Calculated properties

rev-vdW-DF2//r²SCAN+rVV10 gives the removal of one surface atom as H2O(g) on initially bare amorphous InGaZnO4 surface at an adsorbed HCl coverage of 12.0 nm⁻² (1.16 nm² supercell) (remark: not checked against measurements; a rebuilt layer, which a real surface needn't reach; an upper bound; one patch of a glass that a learned potential made) a removal energy (at the easiest site found, with any ligands taken from the surface) of 0.98 eV.

HSE06//r²SCAN+rVV10 predicts that the removal of one surface atom as GeO(g) on 1.6 O per nm² adsorbed on Ge(100)-(2×1) with both atoms of every dimer singly capped by Cl (1.28 nm² supercell) (remark: not checked against measurements; a rebuilt layer, which a real surface needn't reach; an upper bound) has a removal energy (at the easiest site found, with any ligands taken from the surface) of 3.58 eV.

rev-vdW-DF2//r²SCAN+rVV10 predicts that the removal of one surface atom as Ag(g) on H-covered Ag(111) at a coverage of 27.8 H atoms/nm², starting from the clean surface (0.86 nm² supercell) (remark: not checked against measurements; a rebuilt layer, which a real surface needn't reach; an upper bound) has a removal energy (at the easiest site found, with any ligands taken from the surface) of 3.33 eV.

HSE06//r²SCAN+rVV10 gives the removal of one surface atom as SiBr2(g) on Br/Si(111), coverage 15.6 Br nm⁻², adsorbed on the clean 2×2 adatom/rest-atom reconstruction (1.53 nm² supercell) (remark: not checked against measurements; a rebuilt layer, which a real surface needn't reach; an upper bound) a removal energy (at the easiest site found, with any ligands taken from the surface) of 1.41 eV.

HSE06//r²SCAN+rVV10 predicts that the removal of one surface atom as H2O(g) on initially clean MgO(100) with 8.5 adsorbed HBr molecules per nm² (1.41 nm² supercell) (remark: not checked against measurements; a rebuilt layer, which a real surface needn't reach; an upper bound) has a removal energy (at the easiest site found, with any ligands taken from the surface) of 2.49 eV.

r²SCAN+rVV10 predicts that the removal of one surface atom as Cu(g) on S-covered Cu(100) at a coverage of 7.9 S atoms/nm², starting from the clean surface (1.01 nm² supercell) (remark: not checked against measurements; an upper bound) has a removal energy (at the easiest site found, with any ligands taken from the surface) of 5.00 eV.

rev-vdW-DF2//r²SCAN+rVV10 gives the removal of one surface atom as NH3(g) on initially clean GaN(10-10) with 9.1 adsorbed HBr molecules per nm² (0.99 nm² supercell) (remark: not checked against measurements; a rebuilt layer, which a real surface needn't reach; an upper bound) a removal energy (at the easiest site found, with any ligands taken from the surface) of 0.43 eV.

RPBE//r²SCAN+rVV10 predicts that the removal of one surface atom as AuF3(g) on initially bare Au(111), after adsorbing 6.9 F per nm² (0.87 nm² cell) (remark: not checked against measurements; a rebuilt layer, which a real surface needn't reach; an upper bound) has a removal energy (at the easiest site found, with any ligands taken from the surface) of 1.67 eV.

RPBE//r²SCAN+rVV10 predicts that the removal of one surface atom as TiF4(g) on initially bare anatase TiO2(001), after adsorbing 3.1 HF per nm² (1.28 nm² cell) (remark: not checked against measurements; a rebuilt layer, which a real surface needn't reach; an upper bound; the starting surface has a lower form) has a removal energy (at the easiest site found, with any ligands taken from the surface) of 4.07 eV.

RPBE//r²SCAN+rVV10 predicts that the removal of one surface atom as CoCl2(g) on Cl-covered Co(0001) at a coverage of 6.3 Cl atoms/nm², starting from the clean surface (0.63 nm² supercell) (remark: not checked against measurements; an upper bound) has a removal energy (at the easiest site found, with any ligands taken from the surface) of 3.90 eV.

RPBE//r²SCAN+rVV10 gives the removal of one surface atom as Nb(g) on initially bare Nb(110), after adsorbing 6.5 S per nm² (0.92 nm² cell) (remark: not checked against measurements; an upper bound) a removal energy (at the easiest site found, with any ligands taken from the surface) of 7.01 eV.

HSE06//r²SCAN+rVV10 predicts that the removal of one surface atom as SiCl(g) on asymmetric-dimer Si0.5Ge0.5(100)-p(2×2) dosed from the pristine state to 3.3 adsorbed Cl per nm² (1.23 nm² supercell) (remark: not checked against measurements; an upper bound; one random arrangement of the alloy) has a removal energy (at the easiest site found, with any ligands taken from the surface) of 4.56 eV.

rev-vdW-DF2//r²SCAN+rVV10 gives the removal of one surface atom as H2O(g) on rutile-type GeO2(110) slab with 1.9 HBr per nm² adsorbed on its originally bare surface (1.07 nm² supercell) (remark: not checked against measurements; an upper bound; sensitive to the slab's thickness) a removal energy (at the easiest site found, with any ligands taken from the surface) of 3.87 eV.

rev-vdW-DF2//r²SCAN+rVV10 gives the removal of one surface atom as SiF4(g) on α-quartz SiO2(0001) slab with 9.7 F per nm², in which 4.2 O per nm² had each been exchanged for 2 F (1.44 nm² supercell) (remark: not checked against measurements; an upper bound) a removal energy (at the easiest site found, with any ligands taken from the surface) of 1.50 eV.

rev-vdW-DF2//r²SCAN+rVV10 gives the removal of one surface atom as Co(g) on initially bare CoSi2(111), ending in a Si-Co-Si trilayer, after adsorbing 16.4 Br per nm² (1.10 nm² cell) (remark: not checked against measurements; a rebuilt layer, which a real surface needn't reach; an upper bound; r2SCAN+rVV10's magnetism here may be an artefact) a removal energy (at the easiest site found, with any ligands taken from the surface) of 5.94 eV.

rev-vdW-DF2//r²SCAN+rVV10 predicts that the removal of one surface atom as AlF3(g) on rearranged form of fluorinated α-Al2O3(1-102), with terminal F and bridging F, after adsorbing 1.6 HF per nm² (1.22 nm² supercell) (remark: not checked against measurements; a rebuilt layer, which a real surface needn't reach; an upper bound) has a removal energy (at the easiest site found, with any ligands taken from the surface) of 2.73 eV.

rev-vdW-DF2//r²SCAN+rVV10 predicts that the removal of one surface atom as TaH(g) on H-covered cubic TaN(100) at a coverage of 5.2 H atoms/nm², starting from the clean surface (0.77 nm² supercell) (remark: not checked against measurements; an upper bound; r2SCAN+rVV10's magnetism here may be an artefact; the slab may be too thin; the starting surface has a lower form) has a removal energy (at the easiest site found, with any ligands taken from the surface) of 9.12 eV.

HSE06//r²SCAN+rVV10 gives the removal of one surface atom as CI4(g) on 4H-SiC(000-1):H (1 ML H on the top C layer) after substitution of 12.2 H nm⁻² by I (0.98 nm² supercell) (remark: not checked against measurements; a rebuilt layer, which a real surface needn't reach; an upper bound; on the hexagonally stacked one of this polytype's two terraces) a removal energy (at the easiest site found, with any ligands taken from the surface) of 5.37 eV.

r²SCAN+rVV10 gives the removal of one surface atom as TiBr4(g) on tetragonal SrTiO3(001) with a SrO top layer, originally bare, after O-to-Br substitution of 5.0 O per nm² at 2 Br per replaced O (1.21 nm² supercell) (remark: not checked against measurements; a rebuilt layer, which a real surface needn't reach; an upper bound) a removal energy (at the easiest site found, with any ligands taken from the surface) of 7.26 eV.

HSE06//r²SCAN+rVV10 gives the removal of one surface atom as SiCl4(g) on non-crystalline Si2N2O with surface densities of 1.7 NH2, 3.4 OH and 3.4 NH per nm², after adsorbing 5.1 HCl per nm² (1.18 nm² supercell) (remark: not checked against measurements; a rebuilt layer, which a real surface needn't reach; an upper bound; one patch of a glass that a learned potential made; the starting surface has a lower form) a removal energy (at the easiest site found, with any ligands taken from the surface) of 7.33 eV.

RPBE//r²SCAN+rVV10 gives the removal of one surface atom as H2O(g) on fluorinated m-HfO2(001), 7.6 bridging F nm⁻², after an uptake of 7.6 HF nm⁻² (1.05 nm² supercell) (remark: not checked against measurements; a rebuilt layer, which a real surface needn't reach; an upper bound; the starting surface has a lower form) a removal energy (at the easiest site found, with any ligands taken from the surface) of 0.28 eV.

RPBE//r²SCAN+rVV10 gives the removal of one surface atom as WO2Cl2(g) on W(110) + 0.5 ML O (2×1, 3-fold hollow) + 10.6 Cl(ads) per nm² (1.13 nm² supercell) (remark: not checked against measurements; a rebuilt layer, which a real surface needn't reach; an upper bound) a removal energy (at the easiest site found, with any ligands taken from the surface) of 1.15 eV.

RPBE//r²SCAN+rVV10 gives the removal of one surface atom as Ru(g) on Br-covered Ru(10-10) at a coverage of 4.4 Br atoms/nm², starting from the clean surface (0.92 nm² supercell) (remark: not checked against measurements; an upper bound; its electronic state is in doubt; r2SCAN+rVV10's magnetism here may be an artefact) a removal energy (at the easiest site found, with any ligands taken from the surface) of 7.10 eV.

HSE06//r²SCAN+rVV10 gives the removal of one surface atom as NH3(g) on AlN(10-10), with one NH2 on each top Al and one H on each top N, after adsorbing 2.2 HF per nm² (0.93 nm² cell) (remark: not checked against measurements; an upper bound) a removal energy (at the easiest site found, with any ligands taken from the surface) of 0.29 eV.

rev-vdW-DF2//r²SCAN+rVV10 predicts that the removal of one surface atom as InBr3(g) on InP(110) slab, initially bare, with Br surface coverage of 5.4 atoms per square nanometre (1.47 nm² supercell) (remark: not checked against measurements; a rebuilt layer, which a real surface needn't reach; an upper bound) has a removal energy (at the easiest site found, with any ligands taken from the surface) of 2.75 eV.

r²SCAN+rVV10 predicts that the removal of one surface atom as AlBr2(g) on initially bare Al(100), after adsorbing 9.4 Br per nm² (1.27 nm² cell) (remark: not checked against measurements; a rebuilt layer, which a real surface needn't reach; an upper bound) has a removal energy (at the easiest site found, with any ligands taken from the surface) of 2.12 eV.

rev-vdW-DF2//r²SCAN+rVV10 gives the removal of one surface atom as Rh(g) on N-covered Rh(100) at a coverage of 7.0 N atoms/nm², starting from the clean surface (1.15 nm² supercell) (remark: not checked against measurements; an upper bound; its electronic state is in doubt; r2SCAN+rVV10's magnetism here may be an artefact) a removal energy (at the easiest site found, with any ligands taken from the surface) of 6.76 eV.

r²SCAN+rVV10 gives the removal of one surface atom as LaF3(g) on rearranged form of fluorinated hexagonal La2O3(0001), with F, after adsorbing 0.8 HF per nm² (1.20 nm² supercell) (remark: not checked against measurements; a rebuilt layer, which a real surface needn't reach; an upper bound) a removal energy (at the easiest site found, with any ligands taken from the surface) of 6.80 eV.

RPBE//r²SCAN+rVV10 gives the removal of one surface atom as SnBr4(g) on initially bare rutile SnO2(110), after replacing 4.7 O per nm² by 2 Br each (1.29 nm² cell) (remark: not checked against measurements; an upper bound; sensitive to the slab's thickness) a removal energy (at the easiest site found, with any ligands taken from the surface) of -2.30 eV.

RPBE//r²SCAN+rVV10 predicts that the removal of one surface atom as H2O(g) on hydroxylated bixbyite Y2O3(111) (3.1 bridging OH/nm²) after adsorption of 1.0 HF/nm² (1.94 nm² supercell) (remark: not checked against measurements; a rebuilt layer, which a real surface needn't reach; an upper bound) has a removal energy (at the easiest site found, with any ligands taken from the surface) of 1.43 eV.

r²SCAN+rVV10 gives the removal of one surface atom as H2O(g) on HF/m-WO3(001) at a coverage of 3.7 HF per nm², starting from the clean surface (1.08 nm² supercell) (remark: not checked against measurements; an upper bound) a removal energy (at the easiest site found, with any ligands taken from the surface) of 1.39 eV.

rev-vdW-DF2//r²SCAN+rVV10 predicts that the removal of one surface atom as ZrCl4(g) on restructured clean m-ZrO2(001) after adsorption of 5.6 HCl molecules per nm² (1.07 nm² supercell) (remark: not checked against measurements; a rebuilt layer, which a real surface needn't reach; an upper bound) has a removal energy (at the easiest site found, with any ligands taken from the surface) of 3.77 eV.